We ran MS1 on Bi2As3P3S12 (Pm) (remark: doubtful: it includes the strain energy of another functional's geometry) and found that its energy of mixing from BiAs3S6 and BiP3S6 in the P21/m structure is 2.517 meV/atom.
When AsBi2P5S12 (Pm, monoclinic) is calculated with rVV10 (remark: doubtful: the cell and its end members may not have kept one structure), the energy of mixing from BiAs3S6 and BiP3S6 in the P21/m structure is -0.551 meV/atom.